According to DFT (r2SCAN), rhombohedral NaSnP in R3m, rhombohedral has a high-frequency dielectric constant of 8.93, a lowest optical phonon frequency of 94 cm^-1, a maximum zone-center phonon frequency with LO-TO splitting of 325 cm^-1 and an in-phase vibration frequency of Na and its periodic replicas of 124 cm^-1.

At the DFT (r2SCAN) level, VO2(ClO2) in Cmc21 shows a high-frequency dielectric constant of 5.04.

According to DFT (r2SCAN), Cs2NaAlP2 in Ibam has a high-frequency dielectric constant of 5.65, a lowest zone-centre optical mode frequency of 52 cm^-1 and a maximum zone-center phonon frequency with LO-TO splitting of 387 cm^-1.

According to hybrid DFT (HSE06), monoclinic LiLaO(OH)<sub>2</sub> in P2<sub>1</sub>/m, monoclinic has a high-frequency dielectric constant of 2.38, a lowest zone-centre optical mode frequency of 49 cm^-1 and a maximum zone-center phonon frequency with LO-TO splitting of 3913 cm^-1.

At the DFT (r2SCAN) level, rhombohedral KLi<sub>6</sub>TaO<sub>6</sub> in R-3m, rhombohedral shows a high-frequency dielectric constant of 3.19, a lowest optical phonon frequency of 103 cm^-1, a maximum zone-center phonon frequency with LO-TO splitting of 744 cm^-1, a highest principal index of refraction of 1.80 and a largest principal component of the Born dynamical charge on tantalum of 5.77 e.

At the DFT (r2SCAN) level, rhombohedral PaSnN<sub>3</sub> in R3c, rhombohedral shows a high-frequency dielectric constant of 9.01, a lowest zone-centre optical mode frequency of 104 cm^-1 and a maximum zone-center phonon frequency with LO-TO splitting of 699 cm^-1.

At the DFT (r2SCAN) level, OsAsP in Pmn21 shows a high-frequency dielectric constant of 17.09, a lowest zone-centre optical mode frequency of 146 cm^-1 and a maximum zone-center phonon frequency with LO-TO splitting of 488 cm^-1.

According to hybrid DFT (HSE06), orthorhombic PbClF in Pnma, orthorhombic has a high-frequency dielectric constant of 3.92, a lowest optical phonon frequency of 30 cm^-1 and a phonon ω<sub>max</sub> of 343 cm^-1.